hexagonal GaN, In substituting for Ga, neutral charge state, defect density 1×10²⁰ cm⁻³; HSE06 (partly with r2SCAN force constants) + T-matrix and Boltzmann transport (remark: the same calculation in r2SCAN missed its lab check); mean phonon relaxation rate due to defect scattering at 1 THz: 0.035 ns⁻¹; mean phonon relaxation rate due to defect scattering at 1.5 THz: 0.22 ns⁻¹; mean phonon relaxation rate due to defect scattering at 2 THz: 0.97 ns⁻¹; mean phonon relaxation rate due to defect scattering at 3 THz: 17 ns⁻¹; mean phonon relaxation rate due to defect scattering at 4 THz: 94 ns⁻¹; mean phonon relaxation rate due to defect scattering at 6 THz: 28 ns⁻¹
CH₃Cl(ads) on Al₃Ta(110) with Al termination; r2SCAN+rVV10//rev-vdW-DF2 (remark: the same calculation in rev-vdW-DF2 missed its lab check on binding energies); ΔG_ads (harmonic approximation, 200 °C, 10 Pa): 0.67 eV; ΔG_ads (harmonic approximation, 300 °C, 10 Pa): 0.87 eV; ΔG_ads (harmonic approximation, 400 °C, 10 Pa): 1.07 eV
GaAs in F-43m, Be on Ga's site at the Ga core of the 90° Shockley partial, Burgers vector 1/6⟨112⟩, line along ⟨110⟩, glide plane (111), core structure: glide set, with the double-period reconstruction, one defect per 16.0 Å of line; HSE06 on r2SCAN geometries (remark: the same calculation in r2SCAN missed its lab check in Si; includes the potential of a charged line, which depends on the cell); defect–dislocation binding energy at E_F = E_V + 0.45 eV, positive for attraction: 0.63 eV; defect–dislocation binding energy at E_F = E_V + 1.19 eV, positive for attraction: -0.23 eV
La-doped polar orthorhombic Hf₀.₅Zr₀.₅O₂ (Pca2₁) with La on 6.25% of cation sites and charge-compensating vacancies on 1.56% of O sites, fully relaxed, single Hf₁₅Zr₁₅La₂O₆₃ SQS; r2SCAN+rVV10; mean net Bader charge of La: 2.14 e; mean net Bader charge of Hf: 2.73 e; mean net Bader charge of Zr: 2.68 e; mean net Bader charge of O: -1.36 e
Mg/Ta co-substituted AlN in the layered hexagonal phase, kept flat, with cation-site fractions of 16.7% and 8.33%, respectively, in-plane lattice fixed to that of wurtzite (0001) at +2% biaxial strain, one Al₃₆Mg₈Ta₄N₄₈ special quasirandom structure; HSE06 on r2SCAN+rVV10 geometries (remark: not checked against measurements); energy relative to the wurtzite film: 184.0 meV per formula unit
Dy-doped rutile TiO₂ with 2 Dy replacing Ti and 1 O vacancy per 8 formula units, lowest-energy configuration found, zero stress, space group Imm2, ideal rutile axes a ≤ b; LDA (remark: the same calculation in r2SCAN+rVV10 missed its lab check; undoped rutile TiO2 comes out much too soft); ω_soft (E ∥ a): 60 cm-1; frequency of the b-polarised soft phonon: 60 cm-1; soft TO mode frequency for E ∥ c: 119 cm-1; soft-mode fraction of the ionic dielectric tensor component ε_ion,aa: 0.14; proportion of the ionic dielectric response along b arising from the soft phonon: 0.14; relative weight of the soft mode in the phonon part of the permittivity (E ∥ c): 0.21
gaseous CF3CH2CHF2, name: 1,1,1,3,3-pentafluoropropane; ωB97X-D3(BJ); lowest Hirshfeld partial charge on any F atom: -0.09 e; highest net charge on an individual fluorine atom from Hirshfeld population analysis: -0.07 e; stockholder (Hirshfeld) charge on the CH group: 0.18 e; stockholder (Hirshfeld) charge on the CH₂ group: 0.04 e; stockholder (Hirshfeld) charge on the C atom that carries no H: 0.21 e
aqueous conversion of [Cd(C2H8N2)(H2O)4]²⁺ (octahedral, singlet, ligand bound by 2 amine N) to [Cd(C2H8N2)(H2O)2]²⁺ (tetrahedral, singlet, ligand bound by 2 amine N), balanced by liquid water; ligand, in any protonation state: ethylenediamine; PBE0-D3(BJ)/SMD//B3LYP-D4 with no outer waters (remark: not checked against measurements); ΔG°(25 °C): 15.5 kJ mol⁻¹
adsorbate-free Si(001)-(2×1) with one Sn atom immediately below the reaction site, reaction Si2H6(g) → Si2H5* + H* (dissociative adsorption) at the two atoms of one dimer (bare Si and bare Si), 2.36 nm² supercell; RPBE//r2SCAN+rVV10 (remark: not checked against measurements); precursor-state adsorption energy before reaction (negative = bound): 0.18 eV; reaction energy relative to the separated reactants: -1.58 eV
amorphous InGaZnO4 (cooled at 3 K/ps), O atom (bonded to 2 In and 2 Ga; 3.16 Å from the defect) at interstitial H (charge -1; as a hydroxyl; nearest metals Ga at 2.4 Å, Ga at 2.5 Å, Zn at 2.5 Å, Ga at 2.6 Å and In at 2.7 Å); r2SCAN (remark: not checked against measurements; a learned potential made the glass; metals trap two of the electrons, and in HSE06 such forms are almost never as stable as charge +1; includes a lasting rearrangement of the glass; without the cell's charged background, about 0.2 eV higher per unit of positive charge; with the core hole its sign may differ); initial-state ΔBE(O 1s) vs. the O mean in the defect-free film: -0.11 eV; initial-state oxygen 1s core-electron binding energy minus that of the same atom without the defect: 0.15 eV
clean W(110), reaction Hf(NMe2)4 → Hf(NMe2)3* + NMe2* (Hf(NMe2)4 = tetrakis(dimethylamido)hafnium), surface cell area 1.13 nm²; r2SCAN+rVV10 (remark: not checked against measurements); reaction energy before product desorption, relative to the separated reactants: -4.24 eV
β-Ga₂O₃ in C2/m, Fe interstitial; r2SCAN (remark: a lower state may be missing); number of unpaired electrons (q = +5): 3; number of unpaired electrons (q = +4): 2; number of unpaired electrons (q = +3): 5; number of unpaired electrons (q = +2): 4; number of unpaired electrons (q = +1): 3; local magnetic moment on the Fe atom in charge state +5, within its PAW sphere: 2.57 μ_B
glassy In₂O₃, In atom (neighbours O at 2.04, 2.05, 2.07 and 2.14 Å; nearest metal In at 3.38 Å; 2.38 Å from the defect) at an O vacancy (charge +1; the missing O was bonded to 4 In; nearest metals In at 2.0 Å, In at 2.3 Å, In at 2.4 Å, In at 2.8 Å and In at 4.0 Å); LAK on r2SCAN geometries (remark: a learned potential made the glass; it may ionize in a larger cell; this form is never the stable one in HSE06); s-channel spin population in the atom's projector augmented-wave sphere: 0.002 electrons; l = 1 projected spin population in the atom's PAW augmentation sphere: 0.000 electrons; n_d↑ − n_d↓ in the atom's PAW sphere: 0.003 electrons
a-InGaO (In:Ga = 1:1), Ga atom (neighbours O at 1.87, 1.87 and 1.89 Å; H at 1.56 Å; nearest metal Ga at 3.18 Å; 1.56 Å from the defect) at interstitial H (charge -1; as H on metal; nearest metals Ga at 1.6 Å, Ga at 2.5 Å, Ga at 2.5 Å, In at 2.9 Å and Ga at 3.2 Å); HSE06 ΔSCF on r2SCAN geometries (remark: not checked against measurements; a learned potential made the glass; usually not the lowest form at this charge; without the cell's charged background, about 0.2 eV higher per unit of positive charge); Ga 2p core-level binding energy shift relative to the Ga average in the defect-free film: -0.26 eV
Co(0001) with adsorbed BH₂OC(CH₃)(CHC(CH₃)(O)); RPBE//rev-vdW-DF2 (remark: the same calculation in rev-vdW-DF2 missed its lab check); adsorption energy (negative values indicate binding): 0.67 eV; formation energy w.r.t. BH₃(g) + H₂O(g) + CH₄(g) + H₂(g): 5.31 eV
Si-I, Cr on a lattice site, charge -1, spin 3/2, about C3v symmetry, nucleus: Si with 4 Si at 2.32 to 2.36 Å, 3.8 Å from the atom with the most spin, mean of 3 alike; PBEsol on HSE06 geometries; Voronoi spin population of the atom: 0.003 electrons
clean TiN(100) surface, Ru atom (bonded to 7 C) of intact adsorbed tricarbonyl(2,3-dimethylbutadiene)ruthenium, at a coverage of 0.86/nm²; RPBE ΔSCF on r2SCAN+rVV10 geometries (remark: its lab check passed, but had no case like this; its calibration, in a metal, may not carry over; less sure for a transition metal in a compound); ruthenium 3d5/2 electron binding energy below the Fermi level after calibration against a single experimental peak: 281.29 eV
breakdown of CHCCCHCHC already adsorbed on iridium (211) into CCHCHC* and CHC*; harmonic transition-state theory on rev-vdW-DF2 (remark: this method missed its lab check on barriers); log10 of the forward rate constant in s⁻¹ at 200 °C: 2.2; log10 of the forward rate constant in s⁻¹ at 300 °C: 4.1; log10 of the forward rate constant in s⁻¹ at 400 °C: 5.4; log10 of the reverse rate constant in s⁻¹ at 300 °C, per site at unit coverages: -0.3
W_i in amorphous TiN, relaxed from the largest voids, site-averaged; r2SCAN (remark: a learned potential made the glass); net atomic charge of W at its resting site from Bader analysis: 0.84 e; volume assigned to tungsten at rest by Bader partitioning of the charge density: 15.4 Å3; W magmom, relaxed site: 0.0 μ_B; shortest interatomic distance from W after relaxation: 2.02 angstrom
reaction Mo(C6H6)2* → Mo(cyclo[CCHCHCHCHCH])(C6H6)* + H* on Mo(110) precovered with 9.1 NH per nm², supercell area of 1.75 nm²; r2SCAN+rVV10//rev-vdW-DF2 (remark: the same calculation in rev-vdW-DF2 missed its lab check on clean surfaces' barriers; the barrier may be too high, as the path starts above the reactants' lowest state; the layer rearranges into a higher form than its reference, and a lower one may exist; any barrier to entering the layer is left out); transition-state energy relative to the gas-phase reactant: -0.68 eV
a single Cu adatom at an A step (with a square microfacet) of Rh(111); transition-state theory on PBEsol (remark: the same calculation in r2SCAN+rVV10 missed its lab check on barriers); single-path rate of adatom descent at the step via the hopping mechanism at 25 °C: 77000 s⁻¹; single-path rate of adatom descent at the step via the hopping mechanism at 100 °C: 2.4e+06 s⁻¹; single-path rate of adatom descent at the step via the hopping mechanism at 250 °C: 1.2e+08 s⁻¹; single-path rate of adatom descent at the step via the hopping mechanism at 400 °C: 1.1e+09 s⁻¹
amorphous Al2O3 with 7.2 OH per nm², surface O atom (bonded to 3 Al, and to In of the adsorbate; 1.7 Å below the adsorbate-free surface's top heavy atom) beside reacted InMe3 (split into C2H6In (on O) and CH3 (on Al)), coverage 0.90 per nm²; HSE06 ΔSCF on r2SCAN+rVV10 geometries (remark: its lab check passed, but had no case like this; one small patch, and a learned potential made the glass; the surface is metastable, as it has a lower form; other products may be lower); O 1s core ionization energy (relative to the vacuum level of the surface with no adsorbate, calibrated using one experimental peak): 536.02 eV; O 1s binding energy shift relative to the substrate peak: 0.03 eV
the gas-phase dissociative electron attachment e⁻ + ZnMe(SiH3) → ZnMe⁻ + SiH3; PBE0-D3(BJ)//ωB97X-D3(BJ) (remark: not checked against measurements); thermochemical threshold at 0 K: 2.14 eV
α-quartz SiO₂ in P3₂21, Si monovacancy complexed with a H interstitial, charge 0, spin 1/2, about C1 symmetry, nucleus: Si with 4 O at 1.59 to 1.71 Å, 2.46 Å from the atom with the most spin; DD-PBE0 on HSE06 geometries (remark: the isotropic part lacks core polarization); ²⁹Si isotropic hyperfine coupling constant: 9.60 MHz; ²⁹Si anisotropic hyperfine parameter b (with A∥ = a + 2b): 0.58 MHz